Computed values

w-indium nitride, Sr substitutional on In by DD-RSH-CAM (remark: a further charge may be stable; this method missed its lab check) -> highest stable defect charge state 1 e
anatase TiO<sub>2</sub> co-doped with 2 Zn and 4 Sb on Ti sites per 12 formula units, lowest-energy configuration found, zero stress by r²SCAN+rVV10 (remark: this method missed its lab check; these methods wrongly put other TiO2 phases below rutile) -> energy difference ΔE relative to the rutile structure 128.2 meV per formula unit
amorphous gallium zinc oxide with an atomic Ga:Zn ratio of 1:2, O atom (bonded to 3 Ga; 2.93 Å from the defect) at an O vacancy holding one H (charge -1; as H on metal; the missing O was bonded to 1 Ga and 3 Zn; nearest metals Ga at 1.7 Å, Zn at 1.9 Å, Zn at 2.1 Å, Zn at 2.3 Å and Ga at 3.5 Å) by DFT (r2SCAN) (remark: such values missed their lab check; a learned potential made the glass; metals trap two of the electrons, and in HSE06 such forms are almost never as stable as charge +1) -> nuclear quadrupole coupling constant C_Q of ¹⁷O 5.70 MHz, EFG asymmetry parameter η 0.29
amorphous oxide with a metal composition of In:Ga:Zn = 3:2:1, In atom (bonded to 5 O; to 6 O without the defect; 2.43 Å from the defect) at an O vacancy (charge 0; the missing O was bonded to 2 In, 1 Ga and 1 Zn; nearest metals In at 1.7 Å, Ga at 1.8 Å, Zn at 2.2 Å, In at 2.4 Å and In at 3.4 Å) by DFT (r2SCAN) (remark: such values missed their lab check, which had only other elements; a learned potential made the glass) -> ¹¹⁵In quadrupolar coupling constant C_Q -263 MHz, EFG asymmetry parameter η 0.43
amorphous In-Ga-Zn oxide (In:Ga:Zn = 2:1:3), 90 O atoms, defect-free, quenched sample 3 by r²SCAN with semicore states (remark: such values missed their lab check; a learned potential made the glass) -> average magnitude of the ¹⁷O quadrupole coupling constant C_Q over all O atoms 3.13 MHz, magnitude of the ¹⁷O quadrupole coupling constant C_Q averaged over the 32 atoms with 3 metal nearest neighbors 4.44 MHz, magnitude of the ¹⁷O quadrupole coupling constant C_Q averaged over the 57 atoms with 4 metal nearest neighbors 2.42 MHz
monolayer SnTe in the SnS structure, at +4% strain along the armchair axis with the other axis held, in a form that is relaxed from a start with the two planes slid opposite ways, and the metals close together between the chalcogens, on the polar form's lattice by r²SCAN+rVV10 (remark: not checked against measurements) -> ΔE vs. the polar structure 94.90 meV per 4-atom cell
InGaZnO<sub>4</sub> glass, reaction Ga-O + NH3 → Ga-NH2 + H-O of one molecule with one Ga-O bond, avg. over 3 typical bond sites by r²SCAN+rVV10 (remark: barely checked against measurements; a learned potential made the glass; probably about 0.2 eV too low, to judge by coupled cluster on molecules; the search is unsure in glasses with a metal; at some sites the attacked bond doesn't fully break; at some sites it includes a lasting rearrangement of the glass) -> transition state energy E<sub>TS</sub> (referenced to the free gas and pristine glass) 2.19 eV
orthorhombic titanium disilicide (No. 70), vacancy-assisted Be migration, on the Si sublattice, in a pair with one Si vacancy, cell setting with a < b < c by optB86b-vdW on r²SCAN geometries (remark: not checked against measurements) -> vacancy–solute binding energy, positive for attraction 0.02 eV
the aqueous cleavage of the Ti-N bond of Ti(OH)3-NHTi(OH)3 (a cluster model of the oxidised surface of a nitride of Ti) by water, 3 further explicit waters, in pure water, hydrolysis by r²SCAN-D4/SMD//B3LYP-D4 (remark: this method missed its lab check; includes the metal's uptake of water; the metal may hold too few waters; forms with a further bridge, which can be much lower, were left out) -> free energy of the pre-reaction complex with respect to the isolated reactants at 25 °C -28.9 kJ mol⁻¹, ΔG(separated reactants → TS) at 25 °C for Ti–N rupture -14.4 kJ mol⁻¹, relative Gibbs energy of the post-reaction complex (25 °C, separated reactants as zero) -89.5 kJ mol⁻¹
CuAu-ordered Ga<sub>0.5</sub>Al<sub>0.5</sub>As, interstitial Pd, ordered alloy by DD-RSH-CAM (remark: a lower state may be missing; this method missed its lab check on levels) -> zero-phonon line (ZPL) for electron capture at q = +1 1.84 eV, structural relaxation energy after a defect of charge +1 captures an electron 0.23 eV, luminescence peak if a centre of charge +1 captures an electron radiatively 1.61 eV, emission bandwidth at 300 K for electron capture by a center of charge +1 0.27 eV
amorphous gallium zinc oxide with an atomic Ga:Zn ratio of 5:1, Ga atom (bonded to 4 O; 3.41 Å from the defect) at an O vacancy with one H 2.9 Å away (charge -1; as H on metal; the missing O was bonded to 3 Ga; the metals nearest to the vacant site are Ga at 1.5 Å, Ga at 1.6 Å, Ga at 2.1 Å, Ga at 3.1 Å and Ga at 3.5 Å) by DFT (r2SCAN) (remark: such values missed their lab check; a learned potential made the glass; metals trap two of the electrons; the sign means little, as η is near 1) -> ⁷¹Ga quadrupole coupling constant (C_Q) 19.6 MHz, EFG asymmetry parameter η 0.94
Al(CH3)2 adsorbed on Al-terminated Al3Ta(110) precovered with 5.7 I per nm², 1.4 nm² cell by optB88-vdW//rev-vdW-DF2 (remark: the same calculation in rev-vdW-DF2 missed its lab check on clean surfaces; an adsorbed state may be short-lived; it binds differently on the clean surface) -> adsorption energy difference from the bare surface (positive if weaker) -0.51 eV
amorphous indium zinc oxide with an atomic In:Zn ratio of 2:1, In atom (bonded to 5 O; to 6 O without the defect; 2.37 Å from the defect) at an O vacancy (charge +2; the missing O was bonded to 4 In; nearest metals In at 2.4 Å, In at 2.4 Å, In at 2.7 Å, In at 2.9 Å and Zn at 3.6 Å) by DFT (r2SCAN) (remark: not checked against measurements; a learned potential made the glass; without the cell's charged background, about 0.2 eV higher per unit of positive charge; with the core hole its sign may differ) -> initial-state ΔBE(In 1s) vs. the In mean in the defect-free film 0.33 eV, initial-state In 1s core-level binding energy shift relative to the same atom in the defect-free structure 0.30 eV
aqueous-phase oxidation of Si(GeH<sub>3</sub>)(OH)<sub>2</sub>-GeH<sub>3</sub> (a model cluster for SiGe) with H<sub>2</sub>O<sub>2</sub> at the Si-Ge bond, 1 further explicit water, etchant at 1 mol/L, an alternative to the lowest path found, one-step oxidation by ωB97M-V/SMD//B3LYP-D4 (remark: this method missed its lab check; ωB97M-V's barriers for Ge and SiGe are far above those from measured etch rates) -> free energy of activation ΔG<sub>act</sub> (25 °C, max. rise from reactants or any prior minimum) 120.0 kJ mol⁻¹
gaseous LaCl3(py), name: trichloro(pyridine)lanthanum by binary-encounter-Bethe (BEB) theory on G0W0 levels//ωB97X-D3(BJ) (remark: not checked against measurements) -> Maxwellian electron-impact ionization rate coefficient at T<sub>e</sub> = 2 eV 7.6e-16 m³/s, Maxwellian electron-impact ionization rate coefficient at T<sub>e</sub> = 3 eV 6.5e-15 m³/s, Maxwellian electron-impact ionization rate coefficient at T<sub>e</sub> = 5 eV 4.2e-14 m³/s, Maxwellian electron-impact ionization rate coefficient at T<sub>e</sub> = 10 eV 2.1e-13 m³/s
gaseous SiCl3Br, name: bromotrichlorosilane by binary-encounter-Bethe (BEB) theory on G0W0 levels//ωB97X-D3(BJ) (remark: not checked against measurements) -> electron energy E<sub>max</sub> at peak ionization cross section 67 eV
amorphous Hf<sub>2</sub>Si<sub>2</sub>O<sub>5</sub>N<sub>2</sub> with one added Ni atom, Fermi level in the centre of the gap by r²SCAN+rVV10 on r²SCAN geometries (remark: not checked against measurements; a learned potential made the glass) -> thermodynamically stable charge state 0.00 e
Si(100)-(2×1):H with one H on each dimer atom, etch step (*Si)2SiI2 + I(g) → (*Si)SiI3 + *Si• (I• breaking the Si-Si back bond; once the site has reacted with 1 HI), 1.18 nm² supercell by HSE06-D3(BJ)//r²SCAN+rVV10 with a CCSD(T) cluster correction (remark: this method missed its lab check on barriers; a barrierless path may exist; a structure isn't fully relaxed; its electronic state is in doubt; semilocal DFT tends to lower or remove radicals' barriers) -> activation energy from the adsorbed state 0.35 eV, energy barrier for the back reaction 0.53 eV
hydroxylated m-HfO<sub>2</sub>(-111) with terminal and bridging OH coverages of 2.3 and 2.3 nm⁻², Cl atom (bonded to Nb; Cl-Nb 2.32 Å; one of 2 alike) of intact adsorbed NbCl5, adsorbed at a surface density of 0.76 × 10¹⁴ per cm² by HSE06 ΔSCF on r²SCAN+rVV10 geometries (remark: its lab check passed, but had no case like this; a bond of the surface opens) -> Cl 2p3/2 BE (vs. E<sub>vac</sub> of the adsorbate-free surface, one-point calibration to experiment) 204.07 eV
zinc-blende silicon carbide, Co substitutional on Si, 1 × 10²⁰ cm⁻³ neutral defects, each with 1 unpaired spin, at 300 K within the RTA by r²SCAN + T-matrix and Boltzmann transport (remark: this method missed its lab check; leaves out scattering by the defect's spin or reorientation; rough, as its spin state depends on the k-points; rough, as a distortion around the defect is nearly unstable) -> 50% accumulation frequency of the lattice thermal conductivity 9.3 THz, phonon mean free path ℓ at which the normalised accumulated κ is 50% 37 nm
germanium-I, O–P defect pair (O<sub>i</sub>–P<sub>Ge</sub>), at the measured lattice, charge +1, Cs symmetry, local vibrational mode: the 3rd highest of 4 by DFT (r2SCAN) -> fraction of the mode's kinetic energy localized on the defect's P atom 0.81, fraction of the mode's kinetic energy on a Ge atom 2.38 Å from the defect's P atom 0.10, fraction of the mode's kinetic energy on a Ge atom 2.39 Å from the defect's P atom (larger fraction of 2 such atoms) 0.03, fraction of the mode's kinetic energy on a Ge atom 2.39 Å from the defect's P atom (smaller fraction of 2 such atoms) 0.03, angle between ⟨111⟩ and the displacement of the defect P atom 5 deg
the aqueous cleavage of the Si-Ge bond of SiH2(OH)-GeH3 (a cluster model of SiGe) by OH⁻ with N(CH3)4⁺, 3 further explicit waters, etchant at 1 mol/L, its parts already together, associative path by PBE0-D3(BJ)/SMD//B3LYP-D4 (remark: this method missed its lab check; ωB97M-V's barriers for Ge and SiGe are far above those from measured etch rates) -> free energy of activation ΔG<sub>act</sub> (25 °C, max. rise from reactants or any prior minimum) 51.7 kJ mol⁻¹, common logarithm of the transition-state theory (TST) rate per bond per second with 1 molar pre-associated etchant at 25 °C 3.7
substitutional Sn on the Rh site at the Σ3 (111)[1-10] symmetric tilt grain boundary of CsCl-type RhAl, replacing Rh at the most compressed boundary site, coverage of one solute atom per 0.61 nm² by DFT (r2SCAN) (remark: not checked against measurements; the solute relaxes over 1 Å off that site) -> solute segregation energy, referenced to a substitutional site in bulk RhAl (negative values favour segregation) -2.46 eV
saddle point for the gas-phase GaH<sub>2</sub>(CH<sub>3</sub>) + H<sub>2</sub> → GaH<sub>3</sub> + CH<sub>4</sub> protonolysis reaction, singlet-state reaction by ωB97X-D3(BJ) -> H···C separation in the nascent bond 1.50 Å, Mayer bond order of the incipient H···C bond 0.30
cubic ruthenium monosilicide (No. 221), vacancy-assisted vanadium migration, Ru-site substitutional–vacancy pair, vacancy also on the Ru site by optB86b-vdW on r²SCAN geometries (remark: not checked against measurements; an upper bound; activation energies built on it missed their lab check) -> migration energy for three-dimensional diffusion 3.06 eV, energy of the highest solute–vacancy exchange transition state above the lowest-energy solute–vacancy pair 2.42 eV
bare rutile GeO<sub>2</sub>(110), ordered monolayer of the amine C6H7N (R-NH2 → RNH2*, R = phenyl) by r²SCAN+rVV10 on rev-vdW-DF2 geometries (remark: this kind of calculation missed its lab check; sensitive to the slab's thickness; at one density or more, not every molecule is bonded to the surface) -> energetically most favorable coverage on a per-molecule basis (out of 2.8, 3.74 and 4.2) 2.80 molecules/nm²
bare (111)-oriented iridium surface, ordered monolayer of the amine C4H11N (R-NH2 → RNH2*, R = butyl), Γ = 3.93 molecules nm⁻², 1/cell by BEEF-vdW on rev-vdW-DF2 geometries (remark: this kind of calculation missed its lab check; such changes were mostly too negative) -> work function change upon coating -3.03 eV
hydroxylated monoclinic ZrO<sub>2</sub>(-111) surface (4.5 bridging OH/nm²), surface O atom (bonded to 3 Zr, and to Hf of the adsorbate; 0.6 Å below the adsorbate-free surface's top heavy atom) beside intact adsorbed HfI4, adsorbed at a surface density of 0.75 × 10¹⁴ per cm² by r²SCAN on r²SCAN+rVV10 geometries (remark: a bond of the surface opens) -> O Bader charge (ground state) -1.37 e, Bader atomic charge q(O) in the core-hole final state, hole charge counted -0.85 e
hexagonal zirconium (No. 194), C–vacancy complex, nearest neighbors of C: 6 Zr by DFT (r2SCAN) -> C vibrational energy ħω (lowest of three modes, frozen host lattice) 62 meV, second-lowest of the three local vibrational mode energies of C (host atoms fixed) 66 meV, highest vibrational mode energy ħω of C (host atoms fixed) 67 meV
CH<sub>3</sub>C(CH<sub>2</sub>)NH<sub>2</sub>* on NiSi(010) (Ni/Si termination, cell with b < a < c) by detailed balance with unit sticking on r²SCAN+rVV10//rev-vdW-DF2 (remark: the same calculation in rev-vdW-DF2 missed its lab check on binding energies) -> log10 of the rate constant for desorption in s⁻¹ at 200 °C -10.0, log10 of the rate constant for desorption in s⁻¹ at 300 °C -4.9, log10 of the rate constant for desorption in s⁻¹ at 400 °C -1.3
originally adsorbate-free (001) facet of anatase TiO<sub>2</sub> after an uptake of 3.1 HCl per nm², 1.28 nm² supercell by r²SCAN+rVV10 (remark: a rebuilt layer, which a real surface needn't reach; from a provisional projection; the starting surface has a lower form) -> mean ICOHP of the intact O–Ti back bonds before modification, for surface O bonded to 1 H of the added atoms -2.69 eV, final-state average ICOHP of the unbroken back bonds to Ti of surface O atoms having 1 added H neighbours -7.27 eV
oxygen interstitial (O_i) in amorphous In-Zn oxide with In:Zn = 5:1, site whose relaxed q = 0 state is a peroxy group, bonds in Å: first O to Zn 1.95 and In 2.36, second O to Zn 2.12 and In 2.15 by DFT (r2SCAN) (remark: a learned potential made the glass; not checked against measurements, and a related check on crystals missed; one site in one model; includes a lasting rearrangement of the glass) -> trap level E<sub>t</sub> − E<sub>v</sub> (0/2−) 0.50 eV